Q: What does DFT-LDA give for a two-dimensional crystal of ZrPtS$_4$ (-1% in-plane uniaxial strain perpendicular to the shortest lattice vector)?
A: The VBM depth below vacuum is 6.00 eV.

Q: What does GGA-PBE give for a two-dimensional crystal of CdGeI$_6$ (biaxial strain ε$_∥$ = +1.6%)?
A: The VBM depth below vacuum is 6.02 eV.

Q: What does GGA-PBEsol give for a two-dimensional crystal of ordered Ge$_{0.5}$Sn$_{0.5}$S$_{0.5}$Se$_{1.5}$ (remark: doubtful)?
A: The VBM depth below vacuum is 5.83 eV.

Task: estimate the PBEsol+SOC result for a sheet of PtSe2 (-0.75% biaxial strain in its plane).
Answer: VBM depth below vacuum 5.46 eV

Q: What does PW91+U give for a two-dimensional crystal of NiBr$_2$ (in the unit cell of NiCl$_2$)?
A: The VBM depth below vacuum is 6.36 eV.

Q: What does PW91 give for a two-dimensional crystal of SnBrI (in the unit cell of PbBrI) (remark: doubtful)?
A: The VBM depth below vacuum is 5.97 eV.

Q: What does LAK give for a two-dimensional crystal of TiSn$_2$Se$_6$ (uniaxial ε = -1.5% along the shortest lattice translation) (remark: doubtful: the result may owe much to the strain of another method's geometry)?
A: The VBM depth below vacuum is 5.74 eV.

Task: estimate the GGA-PBEsol result for a sheet of Zr2SSe3.
Answer: VBM depth below vacuum 6.39 eV

Task: estimate the GGA-PBE result for a sheet of MgZnAsCl (+0.5% biaxial strain in its plane) (remark: doubtful).
Answer: VBM depth below vacuum 4.74 eV

Task: estimate the HSE06 hybrid DFT result for a two-dimensional crystal of GeBiInTe$_4$ (uniaxial Δa/a$_0$ = +2.4% at fixed transverse dimensions, with a the shortest lattice vector) (remark: doubtful).
Answer: VBM depth below vacuum 5.60 eV

Task: estimate the r²SCAN+rVV10 result for a sheet of H2FeO2 (-0.5% biaxial strain in its plane).
Answer: VBM depth below vacuum 1.24 eV

Task: estimate the WC result for a two-dimensional crystal of GeSc$_2$Te$_4$ (uniaxial ε = +2.4% along the shortest lattice translation).
Answer: VBM depth below vacuum 5.30 eV